First-principles data

Crystal	Case	Method	Remark	Thermochemical threshold energy at 0 K [eV]
the gas-phase dissociative electron attachment e⁻ + Ge(OH)(iPr-amd) → Ge(OH)⁻ + iPr-amd	iPr-amd: N,N'-diisopropylacetamidinato	PBE0-D3(BJ)//ωB97X-D3(BJ)	not checked against measurements	3.01
gas-phase dissociative electron attachment e⁻ + Co(acac)(CO) → Co(CO)⁻ + acac	acac: acetylacetonato	r2SCAN-D4//ωB97X-D3(BJ)	not checked against measurements	3.60
gas-phase ion-pair formation e⁻ + Te(NH2)(NHtBu) → Te(NHtBu)⁺ + NH2⁻ + e⁻	-	CCSD(T)//ωB97X-D3(BJ)	not checked against measurements; a ground state's spin is unsure	8.95
gas-phase ion-pair formation e⁻ + CoCp(CO)(SMe2) → CoCp(CO)⁻ + Me2S⁺ + e⁻	-	r2SCAN-D4//ωB97X-D3(BJ)	not checked against measurements; the double hybrid and the other functionals disagree; a ground state's spin is unsure	8.44
gas-phase dissociative electron attachment e⁻ + GaMe2(iPr-amd) → GaMe2 + iPr-amd⁻	iPr-amd: N,N'-diisopropylacetamidinato	r2SCAN-D4//ωB97X-D3(BJ)	not checked against measurements	2.30
the gas-phase ion-pair formation e⁻ + Ru(NMe2) → Ru⁻ + NMe2⁺ (rearranged) + e⁻	-	PBE0-D3(BJ)//ωB97X-D3(BJ)	not checked against measurements; an atom's spin-orbit lowering may be too small	7.30
the gas-phase ion-pair formation e⁻ + SbH(NEtMe)2 → Sb(NEtMe)2⁺ + H⁻ + e⁻	-	CCSD(T)//ωB97X-D3(BJ)	not checked against measurements	7.84
gas-phase dissociative ionization e⁻ + Ta(CH2SiMe3)Cl4 → Ta(CH2SiMe3)Cl3 + Cl⁺ + 2 e⁻	-	PBE0-D3(BJ)//ωB97X-D3(BJ)	not checked against measurements	16.89
the gas-phase dissociative ionization e⁻ + WOCl4(py) → WOCl3(py)⁺ + Cl + 2 e⁻	py: pyridine	ωB97M-V//ωB97X-D3(BJ)	not checked against measurements	9.86
the gas-phase dissociative electron attachment e⁻ + Si(OH)(OEt)2 → Si(OEt)2⁻ + OH	-	CCSD(T)//ωB97X-D3(BJ)	not checked against measurements	3.57
gas-phase dissociative electron attachment e⁻ + CoCp(PMe3) → Co(PMe3) + Cp⁻	-	ωB97M-V//ωB97X-D3(BJ)	not checked against measurements; a ground state's spin is unsure; spin-contaminated	2.15
gas-phase dissociative ionization e⁻ + SeMe(OSiMe3) → SeMe + OSiMe3⁺ (rearranged) + 2 e⁻	-	B2GP-PLYP-D3(BJ)//ωB97X-D3(BJ)	not checked against measurements	8.73